Formula	Symmetry	Method	Result
MgPdCuSi	F4̄3m, No. 216	r2SCAN	bare intraband plasma frequency ħω_p 7.05 eV; energy of the lowest-lying plasmon 1.73 eV; width of the transparency window above the plasmon 0.00 eV; solar-weighted absorptance of an optically thick sample 36 %; VLT (10 nm film) 32 %; mean interband ε″ (800–2500 nm) 5.4
Mg₄Ru	I4/m, No. 87	r2SCAN	bare intraband plasma frequency ħω_p 3.97 eV; minimum Drude plasma frequency over polarization directions 3.58 eV; energy of the lowest-lying plasmon 11.93 eV; solar-weighted absorptance of an optically thick sample 44 %; VLT (10 nm film) 25 %; width of the photon-energy range with hyperbolic dispersion 0.00 eV
CaAu₂ZnAl	I4̄m2, No. 119	r2SCAN	bare intraband plasma frequency ħω_p 6.38 eV; minimum Drude plasma frequency over polarization directions 5.43 eV; energy of the lowest-lying plasmon 8.32 eV; −ε′/ε″ (633 nm) 1.4; solar-weighted absorptance of an optically thick sample 24 %; VLT (10 nm film) 32 %
Sc₂MgRh	Fm3̄m, No. 225	r2SCAN	bare intraband plasma frequency ħω_p 4.05 eV; energy of the lowest-lying plasmon 6.78 eV; solar-weighted absorptance of an optically thick sample 50 %; VLT (10 nm film) 38 %; mean interband ε″ (800–2500 nm) 24
Zr2Ir5Sn	Pbam	r2SCAN	bare intraband plasma frequency ħω_p 2.66 eV; minimum Drude plasma frequency over polarization directions 1.93 eV; energy of the lowest-lying plasmon 13.92 eV; solar-weighted absorptance of an optically thick sample 45 %; VLT (10 nm film) 14 %; width of the photon-energy range with hyperbolic dispersion 0.00 eV
Rh3SbTe	Pmc21	r2SCAN	bare intraband plasma frequency ħω_p 2.83 eV; minimum Drude plasma frequency over polarization directions 1.89 eV; energy of the lowest-lying plasmon 20.64 eV; solar-weighted absorptance of an optically thick sample 44 %; VLT (10 nm film) 20 %; width of the photon-energy range with hyperbolic dispersion 0.00 eV
ScHf₂Al₉	P4/mmm, No. 123	r2SCAN	bare intraband plasma frequency ħω_p 6.11 eV; minimum Drude plasma frequency over polarization directions 5.96 eV; energy of the lowest-lying plasmon 16.24 eV; solar-weighted absorptance of an optically thick sample 37 %; VLT (10 nm film) 23 %; width of the photon-energy range with hyperbolic dispersion 0.00 eV
TiNbCAs	P6₃mc, No. 186	r2SCAN	bare intraband plasma frequency ħω_p 2.66 eV; energy of the lowest-lying plasmon 21.29 eV; solar-weighted absorptance of an optically thick sample 45 %; VLT (10 nm film) 25 %; width of the photon-energy range with hyperbolic dispersion 0.00 eV; mean interband ε″ (800–2500 nm) 40
Ti₂MoMn	P4/mmm, No. 123	r2SCAN	bare intraband plasma frequency ħω_p 3.74 eV; minimum Drude plasma frequency over polarization directions 1.89 eV; energy of the lowest-lying plasmon 13.96 eV; −ε′/ε″ (633 nm) 0.13; solar-weighted absorptance of an optically thick sample 39 %; VLT (10 nm film) 20 %
Hf₃Pd₁₂Ga	P4/mmm, No. 123	r2SCAN	bare intraband plasma frequency ħω_p 2.55 eV; minimum Drude plasma frequency over polarization directions 1.88 eV; energy of the lowest-lying plasmon 9.74 eV; solar-weighted absorptance of an optically thick sample 45 %; VLT (10 nm film) 10 %; width of the photon-energy range with hyperbolic dispersion 0.00 eV
Y₆Ge₂TeSe₃	C2/m, No. 12	r²SCAN+rVV10	bare intraband plasma frequency ħω_p 3.59 eV; minimum Drude plasma frequency over polarization directions 3.06 eV; energy of the lowest-lying plasmon 16.08 eV; solar-weighted absorptance of an optically thick sample 62 %; VLT (10 nm film) 48 %; width of the photon-energy range with hyperbolic dispersion 0.00 eV
ZrIr₃B₄	P6₃/m, No. 176	r2SCAN	bare intraband plasma frequency ħω_p 3.02 eV; minimum Drude plasma frequency over polarization directions 2.33 eV; solar-weighted absorptance of an optically thick sample 51 %; VLT (10 nm film) 21 %; width of the photon-energy range with hyperbolic dispersion 0.01 eV; mean interband ε″ (800–2500 nm) 20
TaVGaC	P3̄m1, No. 164	r2SCAN	bare intraband plasma frequency ħω_p 3.99 eV; minimum Drude plasma frequency over polarization directions 2.31 eV; energy of the lowest-lying plasmon 20.53 eV; solar-weighted absorptance of an optically thick sample 47 %; VLT (10 nm film) 25 %; width of the photon-energy range with hyperbolic dispersion 0.00 eV
Sr3Pt2Ga9	Immm	r2SCAN	bare intraband plasma frequency ħω_p 3.65 eV; minimum Drude plasma frequency over polarization directions 2.43 eV; energy of the lowest-lying plasmon 13.27 eV; −ε′/ε″ (633 nm) 0.19; solar-weighted absorptance of an optically thick sample 39 %; VLT (10 nm film) 23 %
Sc₂NiCu₃	R3̄m, No. 166	r2SCAN	bare intraband plasma frequency ħω_p 4.59 eV; minimum Drude plasma frequency over polarization directions 3.59 eV; energy of the lowest-lying plasmon 12.97 eV; −ε′/ε″ (633 nm) 0.33; solar-weighted absorptance of an optically thick sample 37 %; VLT (10 nm film) 28 %
Ca2PtGe3	Cm	r2SCAN	bare intraband plasma frequency ħω_p 2.97 eV; minimum Drude plasma frequency over polarization directions 2.07 eV; energy of the lowest-lying plasmon 14.71 eV; solar-weighted absorptance of an optically thick sample 46 %; VLT (10 nm film) 20 %; width of the photon-energy range with hyperbolic dispersion 0.00 eV
Zr₂NiPdAg₂In₂	P4̄m2, No. 115	r2SCAN	bare intraband plasma frequency ħω_p 3.53 eV; minimum Drude plasma frequency over polarization directions 3.43 eV; energy of the lowest-lying plasmon 12.85 eV; solar-weighted absorptance of an optically thick sample 49 %; VLT (10 nm film) 31 %; width of the photon-energy range with hyperbolic dispersion 0.00 eV
Y4CTe3	Cmmm	r²SCAN+rVV10	bare intraband plasma frequency ħω_p 2.61 eV; minimum Drude plasma frequency over polarization directions 2.21 eV; energy of the lowest-lying plasmon 15.74 eV; solar-weighted absorptance of an optically thick sample 66 %; VLT (10 nm film) 51 %; width of the photon-energy range with hyperbolic dispersion 0.00 eV
Pd₄AgAu₃	P2/m, No. 10	r2SCAN	bare intraband plasma frequency ħω_p 5.37 eV; minimum Drude plasma frequency over polarization directions 5.06 eV; energy of the lowest-lying plasmon 23.24 eV; −ε′/ε″ (633 nm) 0.52; solar-weighted absorptance of an optically thick sample 33 %; VLT (10 nm film) 27 %
TiRu5Ga4	P4/mmm	r2SCAN	bare intraband plasma frequency ħω_p 5.66 eV; minimum Drude plasma frequency over polarization directions 4.09 eV; energy of the lowest-lying plasmon 19.62 eV; solar-weighted absorptance of an optically thick sample 43 %; VLT (10 nm film) 31 %; width of the photon-energy range with hyperbolic dispersion 0.00 eV
Ca₂PdH₆	I4/mmm, No. 139	r2SCAN	bare intraband plasma frequency ħω_p 4.55 eV; minimum Drude plasma frequency over polarization directions 0.73 eV; energy of the lowest-lying plasmon 2.77 eV; width of the transparency window above the plasmon 0.43 eV; −ε′/ε″ (633 nm) 1.4; solar-weighted absorptance of an optically thick sample 43 %
BaLa₂Zn₆	P6/mmm, No. 191	r2SCAN	bare intraband plasma frequency ħω_p 3.61 eV; minimum Drude plasma frequency over polarization directions 3.44 eV; energy of the lowest-lying plasmon 11.00 eV; −ε′/ε″ (633 nm) 0.52; solar-weighted absorptance of an optically thick sample 36 %; VLT (10 nm film) 35 %
Ni2FeO4	Fd-3m	r²SCAN+U	bare intraband plasma frequency ħω_p 1.80 eV; energy of the lowest-lying plasmon 1.32 eV; width of the transparency window above the plasmon 0.29 eV; solar-weighted absorptance of an optically thick sample 71 %; VLT (10 nm film) 70 %; mean interband ε″ (800–2500 nm) 6.7
SrPdP	P6₃/mmc, No. 194	r2SCAN	bare intraband plasma frequency ħω_p 4.81 eV; minimum Drude plasma frequency over polarization directions 0.88 eV; energy of the lowest-lying plasmon 3.47 eV; width of the transparency window above the plasmon 0.00 eV; −ε′/ε″ (633 nm) 0.10; solar-weighted absorptance of an optically thick sample 47 %
HfV₆P₄	P6̄m2, No. 187	r2SCAN	bare intraband plasma frequency ħω_p 2.14 eV; minimum Drude plasma frequency over polarization directions 1.89 eV; energy of the lowest-lying plasmon 21.24 eV; solar-weighted absorptance of an optically thick sample 43 %; VLT (10 nm film) 20 %; width of the photon-energy range with hyperbolic dispersion 0.00 eV
YTiCo2	P4/mmm	r2SCAN	bare intraband plasma frequency ħω_p 3.40 eV; minimum Drude plasma frequency over polarization directions 2.86 eV; energy of the lowest-lying plasmon 13.97 eV; solar-weighted absorptance of an optically thick sample 46 %; VLT (10 nm film) 19 %; width of the photon-energy range with hyperbolic dispersion 0.00 eV
ZrCuGa5	P4/mmm	r2SCAN	bare intraband plasma frequency ħω_p 6.13 eV; minimum Drude plasma frequency over polarization directions 5.39 eV; energy of the lowest-lying plasmon 14.71 eV; −ε′/ε″ (633 nm) 0.32; solar-weighted absorptance of an optically thick sample 31 %; VLT (10 nm film) 17 %
Y₂IrCu₃Ge₄	P4̄m2, No. 115	r2SCAN	bare intraband plasma frequency ħω_p 4.57 eV; minimum Drude plasma frequency over polarization directions 4.05 eV; energy of the lowest-lying plasmon 16.13 eV; −ε′/ε″ (633 nm) 0.24; solar-weighted absorptance of an optically thick sample 39 %; VLT (10 nm film) 28 %
Zr₆RhIn	R3̄, No. 148	r2SCAN	bare intraband plasma frequency ħω_p 3.02 eV; minimum Drude plasma frequency over polarization directions 2.80 eV; energy of the lowest-lying plasmon 15.56 eV; −ε′/ε″ (633 nm) 0.26; solar-weighted absorptance of an optically thick sample 38 %; VLT (10 nm film) 21 %
Y₂CoGa	Amm2, No. 38	r2SCAN	bare intraband plasma frequency ħω_p 2.81 eV; minimum Drude plasma frequency over polarization directions 2.15 eV; energy of the lowest-lying plasmon 13.57 eV; −ε′/ε″ (633 nm) 0.26; solar-weighted absorptance of an optically thick sample 44 %; VLT (10 nm film) 30 %
SrCuAlGe₂	I4̄m2, No. 119	r2SCAN	bare intraband plasma frequency ħω_p 3.44 eV; minimum Drude plasma frequency over polarization directions 3.12 eV; energy of the lowest-lying plasmon 14.38 eV; solar-weighted absorptance of an optically thick sample 50 %; VLT (10 nm film) 24 %; width of the photon-energy range with hyperbolic dispersion 0.00 eV
Y₄NiZn₃	P4/mmm, No. 123	r2SCAN	bare intraband plasma frequency ħω_p 3.86 eV; minimum Drude plasma frequency over polarization directions 3.33 eV; energy of the lowest-lying plasmon 12.76 eV; solar-weighted absorptance of an optically thick sample 45 %; VLT (10 nm film) 33 %; width of the photon-energy range with hyperbolic dispersion 0.00 eV